Compound & Space group & System & Theory & Relaxation volume V_rel calculated with a supercell of 216 lattice sites [Å3] & Distance from the point-defect atom to the closest rhodium atom [Å] & off-center displacement of the H defect atom [Å] & Bader charge of the H defect atom [e] \\
\hline
RhAl & Pm-3m & off-center H on Rh's site & DFT (r2SCAN) & -2.0 & 1.63 & 1.35 & -0.52 \\